Q: What does RPBE//r²SCAN+rVV10 give for the reaction SiCl4(g) → SiCl3* + Cl* (dissociative adsorption) at the two atoms of one dimer (bare Si and bare Si) on otherwise Cl-covered Si(001)-2×1 (2.36 nm² cell) (remark: r2SCAN+rVV10 missed its lab check on barriers)?
A: The reaction barrier with respect to the adsorbed initial state is 0.70 eV, the transition-state energy relative to the separated reactants is 1.11 eV, the reverse activation energy is 1.72 eV and the overall energy barrier (largest rise from any state to a subsequent one) is 1.11 eV.

Q: What does r²SCAN+rVV10 give for the reaction O-Ru(EtCp)* + N2H4 → O-Ru(NHNH2)* + EtCpH (co-reactant's ligand exchange; following O-H* + Ru(EtCp)(dmpd) → O-Ru(EtCp)* + Hdmpd; the grafted Ru is bonded to one O and one OH of the surface; dmpd = 2,4-dimethylpentadienyl) on alpha-cristobalite SiO2 (101) surface, single silanol coverage 4.9 /nm² (periodic surface cell, 1.63 nm²) (remark: this method missed its lab check on barriers; a spin crossing wasn't calculated; the reference surface relaxed to a lower form)?
A: The energy barrier measured from the adsorbed state is 1.68 eV, the transition-state energy relative to the separated reactants is 0.18 eV, the reverse barrier relative to an intermediate state is 1.03 eV and the effective energy barrier including the desorption step (largest climb from any state to any later state) is 3.76 eV.